First-principles data

[PBE+D3(BJ)] Mo₂W₂S₅Se₃ [Pm], neutral selenium on the molybdenum site (next to 5 S and 1 Se), cell size N_atoms = 24: average outward relaxation of the first-neighbor shell around the defect = 0.074 Å, maximum host-atom displacement = 0.131 Å
[revPBE] silver indium telluride(112̄0) surface [R3m], t_film = 6.6 Å: calculated bandgap = 0.2 eV; vs observed: bulk AgInTe2 (chalcopyrite, I-42d): band gap 0.97 eV (300 K)
[revTPSS] strontium titanate [P4/mmm], nitrogen incorporated on the oxygen sublattice (site 2 of 2), 16.7% N doping, +1% biaxial strain in the (001) plane: calculated widest DOS gap near the Fermi level E_F = 0.568 eV, calculated E_gap (HOMO-LUMO) = 0.000 eV; vs observed: undoped SrTiO3 (perovskite, Pm-3m): band gap 3.3 eV
[PBEsol] silver antimony telluride [P4/mmm]: D(E) averaged from about 0.4 eV below to about 0.4 eV above E_F = 0.419 states/eV per atom
[SevenNet-l3i5 (machine-learned potential)] Ce2SnSiO8 [I-4m2]: heat of formation = -2.7 eV per atom
[PBE] MoNb₂CN₂(112̄0) surface [P6̄m2], t_film = 5.9 Å: work function Φ = 4.1 eV
[PET-OMAD-S (machine-learned potential)] In3NAs2 [Imm2], (100) surface, 6.0 Å film: surface energy σ = 0.6 J m⁻²
[LDA] Co₂SbAsSe₂ [P2₁] (remark: doubtful): average electron effective mass = 2.33 m_0
[PBEsol+D3(BJ)] ZnCdC2O6 [R-3], neutral C vacancy, 40-atom cell: M_tot per cell = 4 μ_B, maximum spin magnetic moment on a single atom = 0.962 μ_B
[PBEsol] GeSi₃(112̄0) surface [P3m1], 7.7 Å thick hydrogen-passivated film: calculated E_g (direct) = 1.981 eV
[PBEsol] nisbite (nickel diantimonide), (010) surface, t_film = 12.6 Å: D(E) averaged from about 0.2 eV below to about 0.2 eV above E_F = 0.515 states/eV per atom
[PET-OMat-S (machine-learned potential)] pyrargyrite silver thioantimonite, tin incorporated on the antimony sublattice, 1 in every 6 substituted: substitution energy = 0.0 eV
[PBE] Nb₄LiNa₃O₁₂ [R3] (remark: doubtful): hole conductivity effective mass (directional harmonic mean) = 3.543 m_0
[PBE] rock-salt barium telluride(110) surface, t_film = 14.7 Å (remark: doubtful: it includes the strain energy of another functional's geometry): surface energy σ = 0.6 J m⁻²
[LDA] Al₃Ru₂(001) surface [I4/mmm], t_film = 21.4 Å: work function Φ = 3.4 eV
[HSE06@PBE] ZnMgO₂ [R3̄m]: calculated bandgap = 4.2 eV; vs observed: Mg0.5Zn0.5O (alloy): band gap 4.5 eV (film)